Computed values

Crystal, Space group, Case, Theory, Remark, Result, experiment
anatase titanium(IV) oxide, I4₁/amd, 12 GPa, HSE06, -, calculated electronic band gap 3.51 eV, "TiO2 (anatase, I41/amd) at ambient pressure: band gap 3.2 eV"
tetragonal Hf₂TiN₃, I4/mmm, -, PBEsol, -, "bulk resistivity × MFP, c direction 17.48 10⁻¹⁶ Ω m²", -
Nb2MoN3, Immm, -, r2SCAN, doubtful: it includes the strain energy of another functional's geometry, E_f -0.79 eV/atom, -
orthorhombic BAlNSb, Pmm2, -, PBE, -, density of states within about 0.2 eV of the Fermi energy 0.285 states/eV per atom, -